Calculated properties

Within r2SCAN meta-GGA, Ba2RuFeO6 in Fm-3m (-0.75% uniaxial strain along [111]) is found to have a largest local spin magnetic moment μ_spin of 4.035 Bohr magnetons, an energy relative to the unstrained structure of 0.686 meV atom⁻¹ and a σ (uniaxial, tension positive) of -1.969 GPa. Within HSE06 hybrid DFT, rhombohedral Ni3InSnS2 in R-3m (under biaxial strain of +0.75% in the (0001) plane) is found to have an electronic density of states near the Fermi level (within about 0.2 eV) of 0.302 states/eV per atom, an energy relative to the unstrained structure of 0.806 meV atom⁻¹ and an avg. in-plane stress (+ = tension) of 1.075 GPa.